Computed values

We ran vdW-DF-cx on PdNi in Pmmn and found that its net magnetic moment μ is 0.51 μB per atom. When bcc Fe (111) in Im-3m (4.1 Å film) is calculated with DFT (PBEsol), the net magnetic moment μ is 2.70 μB per atom. We ran DFT (PBEsol) on Fe4Ni (100) in C2/m (11.5 Å film) and found that its net magnetic moment μ is 2.19 μB per atom. We ran DFT-LDA on Ti2FeCo in P4/mmm and found that its net magnetic moment μ is 0.00 μB per atom.